First-principles data

Ni(001) on ZnF2(100) (rutile structure); r2SCAN+rVV10; spacing 1.48 Å
Pnma YF3(010) on P63/m AcCl3(11-20); r2SCAN+rVV10 with HSE06 band edges; valence offset (film less substrate) -2.55 eV; conduction offset (film less substrate) 1.48 eV
Re on SiGe(001); r2SCAN with HSE06 band edges; electron barrier 0.66 eV; hole barrier 0.38 eV
tetragonal InBi(001)/orthorhombic TiP2S6(110) junction; r2SCAN+rVV10 (remark: this method failed a lab check: work of separation); work of separation 0.20 J/m²
Ni3Ge on 3C-SiC(001); r2SCAN with HSE06 band edges (remark: this method failed its lab check); electron barrier 0.70 eV; hole barrier 1.52 eV
cubic GeTe(100)/cubic NaBr(100) junction; r2SCAN+rVV10; work of separation 0.37 J/m²; shortest distance across 3.26 Å; interface dipole 0.39 eV
Ba0.5Sr0.5ZrO3/Ba0.5Pb0.5TiO3 on Ba0.5Ca0.5HfO3(001); a dielectric-dependent hybrid with spin–orbit coupling; hole barrier from the first layer into the second -1.143 eV; calculated first layer's gap 5.555 eV; calculated second layer's gap 2.660 eV
Cu(111)/rutile-type GeO2(100) stack; r2SCAN+rVV10 (remark: this method failed a lab check: a work of adhesion's change between two substrates); work of separation 0.70 J/m²; work of adhesion (at most twice the metal's surface energy) 0.70 J/m²; contact angle 129 degrees